Calculated properties

r²SCAN+rVV10 predicts that the (010) surface plane of PbBiMn2AlO8 [Cm] has a surface energy γ of 1.40 J/m^2.